{"compound": "amorphous InGaZnO4 surface model (OH coverage = 6.9 nm⁻²)", "system": "band of the twist of SiH2 bonded to N and O (one mode per cell) at the reacting site before the step O-H* + O-SiH2(NEt2)* → (O)2SiH2* + HNEt2 (earlier: SiH2(NEt2)2 binds at O-H and loses NEt2 as HNEt2), slab model with a cell area of 1.2 nm²", "method": "r²SCAN+rVV10", "remark": "one small patch, and a learned potential made the glass", "proportion of the band due to the named motion [%]": 74}
{"compound": "near-interface hydrogen interstitial in SiO2/4H-SiC(1-100)", "system": "on the amorphous SiO2 side of interface 2 at 1.8 Å, 1 O neighbours in the +1 state and 1 O in the -1 state, Fermi level at the valence-band maximum of 4H-SiC, isolated H2 molecules as reservoir", "method": "HSE06", "remark": "one site in one model; not checked against measurements", "formation energy for a defect charge of +1 [eV]": -0.95}
{"compound": "CH2OH adsorbate on molybdenum (321) with ethylbenzene preadsorbed at an areal density of 1.2 nm⁻²", "system": "1.67 nm² cell, PhEt: ethylbenzene", "method": "optB88-vdW//rev-vdW-DF2", "remark": "the same calculation in rev-vdW-DF2 missed its lab check on clean surfaces; the clean surface's cell may differ in width", "change in adsorption energy relative to the clean surface (positive = weaker binding) [eV]": 0.06}
{"compound": "rock salt Al0.75Sc0.25N with Ca on 8.33% of the cation sites and Ti on 8.33% of the cation sites", "system": "stress-free, one quasi-random Al28Sc12Ti4Ca4N48 cell", "method": "r2SCAN", "remark": "not checked against measurements", "lattice parameter a [Å]": 4.278}
{"compound": "Na and B co-doped wurtzite ZnO (16.7% and 16.7% of cation sites, respectively)", "system": "σ = 0, monodomain, single SQS configuration, Zn32Na8B8O48", "method": "r2SCAN", "remark": "not checked against measurements", "stress-form piezoelectric constant (e33) [C/m2]": 1.14, "stress-form piezoelectric constant (e31) [C/m2]": -0.35, "stress-form piezoelectric constant (e15) [C/m2]": -0.35, "e31,f piezoelectric coefficient of a substrate-clamped film [C/m2]": -0.90}
{"compound": "reaction Rh(acac)(cod)* → Rh(cyclo[CH2CH2CHCHCH2CHCHCH])(acac)* + H* on Rh(111) precovered with 23.5 B per nm²", "system": "1.57 nm² cell, acac: acetylacetonate, cod: 1,5-cyclooctadiene", "method": "harmonic transition-state theory on optB88-vdW//rev-vdW-DF2", "remark": "the same calculation in rev-vdW-DF2 missed its lab check on clean surfaces' barriers; the surface itself rearranges; an adsorbed state may be short-lived; the layer has a lower arrangement that the search missed; the search may have missed a lower arrangement of the layer; may be too fast, as any rise to the separated fragments isn't counted", "base-10 logarithm of the forward reaction rate constant in s⁻¹ at 200 °C": -4.9, "base-10 logarithm of the forward reaction rate constant in s⁻¹ at 300 °C": -1.8, "base-10 logarithm of the forward reaction rate constant in s⁻¹ at 400 °C": 0.4}
{"compound": "SiHCl3(ad) → SiCl3(ad) + H(ad) on Co/Si-terminated CoSi(100) precovered with CH2CHCH2 at 3.4 × 10¹⁴ cm⁻²", "system": "periodic surface cell of 1.17 square nanometres", "method": "harmonic transition-state theory on RPBE//rev-vdW-DF2", "remark": "the layer rearranges into a higher form than its reference, and a lower one may exist; may be too fast, as any rise to the separated fragments isn't counted; the reactant is unbound in this method, so this means little", "base-10 logarithm of the forward reaction rate constant in s⁻¹ at 200 °C": 12.3, "base-10 logarithm of the forward reaction rate constant in s⁻¹ at 300 °C": 12.5, "base-10 logarithm of the forward reaction rate constant in s⁻¹ at 400 °C": 12.7}
{"compound": "hydroxylated α-cristobalite SiO2(101) (single silanols, 4.9 OH/nm²)", "system": "C atom (bonded to H, 2 C and Sc; C-C 1.42 Å, C-Sc 2.46 Å; one of 8 alike) of intact adsorbed Sc(MeCp)3, areal coverage of 0.61 per square nanometer", "method": "r²SCAN on r²SCAN+rVV10 geometries", "remark": "partly dissociated, with a bond stretched by over 18%", "ground-state QTAIM charge of C [e]": -0.18, "final-state partial charge on C from Bader analysis, including the charge of the core hole [e]": -1.29, "adsorbate Bader electron gain in the core-hole state (overstates charge transfer)": 0.07, "initial-state C 1s CLS range over like atoms (max − min) [eV]": 0.12}
{"compound": "a-Si3N4 with NH2 and NH surface densities of 4.3 and 4.3 nm⁻²", "system": "band of the rock of CH3 bonded to Si (the highest in wavenumber of 4 such; 3 modes per cell) at the reacting site after the step N-H* + SiMe3(NMe2) → N-SiMe3* + HNMe2, slab model with a cell area of 1.2 nm²", "method": "r²SCAN+rVV10", "remark": "one small patch, and a learned potential made the glass; the product may have lower forms", "proportion of the band due to the named motion [%]": 63}
{"compound": "bare TiO2 anatase (101) surface", "system": "N atom (in C4H12HfN2; bonded to 2 C and Hf, and to Ti of the surface) of the adsorbed product of the step Hf(NMe2)3* → Hf(NMe2)2* + NMe2* (earlier: Hf(NMe2)4 dissociates at its bond to NMe2), areal coverage of 0.86 per square nanometer", "method": "r²SCAN on r²SCAN+rVV10 geometries", "remark": "the product may have lower forms", "ground-state QTAIM charge of N [e]": -1.28, "final-state partial charge on N from Bader analysis, including the charge of the core hole [e]": -1.21, "adsorbate Bader electron gain in the core-hole state (overstates charge transfer)": 0.29}
{"compound": "nickel monosilicide", "space_group": "Pnma, orthorhombic", "system": "Be(i) diffusion, c > a > b", "method": "r2SCAN", "remark": "not checked against measurements", "migration energy along [010] [eV]": 1.64, "barrier to migration parallel to the (100) plane [eV]": 1.81, "3D migration barrier [eV]": 1.84, "formation energy of the highest transition state for Be migration, referenced to bulk Be [eV]": 2.68}
{"compound": "reaction HfH(NH2)CpCl2* → HfHCpCl2* + NH2* on Hf/N-terminated HfN(100)", "method": "harmonic transition-state theory on RPBE//rev-vdW-DF2", "base-10 logarithm of the forward reaction rate constant in s⁻¹ at 200 °C": 3.6, "base-10 logarithm of the forward reaction rate constant in s⁻¹ at 300 °C": 5.1, "base-10 logarithm of the forward reaction rate constant in s⁻¹ at 400 °C": 6.2, "log10(k_rev/s⁻¹) at 300 °C, per site at unit coverages": 8.8}